DFT results

| formula | symmetry | system | method | remark | formation enthalpy [eV] |
|---|---|---|---|---|---|
| Sr2PtZn3Ga4 | P-4m2 | neutral missing gallium atom (site 3 of 3), 30-atom cell, from the pure elements | SevenNet-0 (machine-learned potential) | - | 0.6 |
| Mg15Sb | P-6m2 | neutral missing magnesium atom (site 5 of 5), 48-atom cell, Sb-rich | r²SCAN+rVV10 | doubtful: it includes the strain energy of another functional's geometry | 0.8 |
| Hf4SiN3 | P63/mmc | neutral He interstitial, 64-atom cell, from the pure elements | r²SCAN+SOC | doubtful: it includes the strain energy of another functional's geometry | 3.0 |
| AlSbSe4 | C2/m | neutral missing antimony atom, 36-atom cell, from the pure elements | r²SCAN+D3(BJ) | - | 3.0 |
| MoPd5 | Cmmm | neutral missing palladium atom (site 2 of 3), 36-atom cell, Mo-rich | DFT-LDA | doubtful: it includes the strain energy of another functional's geometry | 2.0 |
| GeBiTe3 | P-1 | neutral fluorine interstitial, 30-atom cell, from the pure elements | HSE06 hybrid DFT | doubtful: it includes the strain energy of another functional's geometry | -3.3 |
| Ag4Cu3 | R-3m | neutral Ag-on-Cu antisite (next to 12 Cu), 28-atom cell, Ag-rich | MACE-MPA-0 (machine-learned potential) | - | 0.2 |
| SnGe5 | P1 | neutral missing germanium atom (site 9 of 10), 36-atom cell, Ge-rich | PET-MAD-S 1.6 (machine-learned potential) | - | 1.5 |
| cesium copper tribromide (CsCuBr3) | C2221 | neutral missing cesium atom (18-fold site), 40-atom cell, from the pure elements | HSE06 hybrid DFT | doubtful: it includes the strain energy of another functional's geometry | 4.8 |
| VWRh6 | P-6m2 | neutral carbon interstitial, 24-atom cell, from the pure elements | r2SCAN meta-GGA | - | 1.7 |
| PdCuZnAl | P4mm | neutral aluminum-on-palladium antisite, 32-atom cell, from the pure elements | vdW-DF-cx | doubtful: it includes the strain energy of another functional's geometry | 1.6 |
| Ir3Ge | I4/mcm | neutral missing iridium atom (13-fold site), 32-atom cell, Ir-rich | HSE06 hybrid DFT | doubtful: it includes the strain energy of another functional's geometry | 1.8 |
| WIr2Rh | Amm2 | neutral missing tungsten atom (site 2 of 2), 32-atom cell, from the pure elements | vdW-DF-C09 | doubtful: it includes the strain energy of another functional's geometry | 3.4 |
| Sr8ZnBi5 | I-4 | neutral hydrogen interstitial, 28-atom cell, from the pure elements | DFT-LDA | doubtful: it includes the strain energy of another functional's geometry | -0.7 |
| Ti2NbSn | Fm-3m | neutral missing titanium atom, 32-atom cell, from the pure elements | PET-MAD-S 1.6 (machine-learned potential) | - | 1.8 |
| Ca3RhZn3 | P-1 | neutral missing zinc atom (7-fold site), 28-atom cell, from the pure elements | r2SCAN meta-GGA | - | 0.7 |
| Ga2B3N5 | Cm | neutral missing nitrogen atom (site 2 of 5), 30-atom cell, from the pure elements | PET-OMat-S (machine-learned potential) | - | 1.9 |
| Hg6SeTe5 | P2 | neutral tellurium-on-mercury antisite (site 2 of 4), 24-atom cell, from the pure elements | r2SCAN meta-GGA | - | 1.5 |
| copper germanium telluride (Cu2GeTe3) | Cc | neutral hydrogen interstitial, 36-atom cell, from the pure elements | PET-OMat-S (machine-learned potential) | - | 1.1 |
| ordered Si0.5Sn0.5 | Imm2 | neutral missing silicon atom (site 4 of 5), 30-atom cell, Sn-rich | revTPSS | doubtful: it includes the strain energy of another functional's geometry | 1.4 |
| Cd4HgS3Te2 | Cm | neutral missing cadmium atom (next to 3 S and 1 Te), 30-atom cell, from the pure elements | r²SCAN+D4 | - | 3.5 |
| Cd3Zn2SSe4 | Cm | neutral native zinc interstitial, 30-atom cell, from the pure elements | GGA-PBEsol | - | 2.0 |
| NbMoNi2Al4 | P-4m2 | neutral missing aluminum atom (next to 4 Al, 4 Nb and 4 Ni), 32-atom cell, from the pure elements | GGA-PBEsol | - | 2.2 |
| Ga2Al2P3Sb | C2 | neutral antimony-on-aluminum antisite, 32-atom cell, from the pure elements | TPSS | doubtful: it includes the strain energy of another functional's geometry | 2.6 |